{"compound": "fluorinated (111) face of bixbyite-structured In2O3 carrying 3.4 bridging fluorine atoms per square nanometer", "system": "surface In atom (bonded to 4 O and F, and to Cl of the adsorbate; 1.2 Å below the adsorbate-free surface's top heavy atom) beside reacted SiMe3Cl (split into C3H9FSi (with F from the slab, with no bond to the surface) and Cl (on In)), surface coverage 0.56 nm⁻²", "method": "HSE06 ΔSCF on r2SCAN+rVV10 geometries", "remark": "its lab check passed, but had no case like this; other products may be lower", "core-level In 3d5/2 binding-energy shift (relative to the substrate's own line) [eV]": 0.57}